Computed values

Calculations on gaseous Co(CO)2(NO) (name: dicarbonyl(nitrosyl)cobalt) with ωB97X-D3(BJ) yield a Hirshfeld charge q(Co) of 0.11 e, a Hirshfeld fragment charge of each CO ligand of 0.02 e and a Hirshfeld charge on the nitrosyl ligand of -0.16 e.

Calculations on gaseous Co(CO)2(NO)(PH3) (name: dicarbonyl(nitrosyl)(phosphine)cobalt) with ωB97X-D3(BJ) yield a Hirshfeld charge q(Co) of -0.04 e, a Hirshfeld fragment charge of each CO ligand of -0.02 e, a Hirshfeld charge on the nitrosyl ligand of -0.14 e and a Hirshfeld charge on PH3 of 0.21 e.